DFT results

According to PET-OMat-S+D3(BJ) (machine-learned potential), Li2GeO3 (Cmc2_1, No. 36) ((010) in-plane biaxial strain of +0.5%) has a strain energy per atom of 0.241 meV/atom and a mean in-plane normal stress in the tension-positive convention of 0.728 GPa. At the PBEsol level, GaAlSb2 (P3m1, No. 156) (uniaxial strain ∥ [11-20]: +1.5%) shows a strain energy per atom of 1.535 meV/atom and an applied uniaxial stress (σ > 0 for tension) of 1.164 GPa. According to rev-vdW-DF2, α2-Ti3Ga (uniaxial strain ∥ [11-20]: +0.75%) has a strain energy per atom of 0.156 meV/atom and an applied uniaxial stress (σ > 0 for tension) of 0.693 GPa. According to PET-OMat-S (machine-learned potential), a 2D form of InTe (biaxially strained in plane by +2%) has a strain energy per atom of 5.210 meV/atom and a mean in-plane 2D stress (positive = tensile) of 0.948 N/m.